## VTa2NbO8 (space group Cmm2, No. 35), +1% (001) biaxial strain
LDA results
magnetic moment per atom: 0.24 μ_B/atom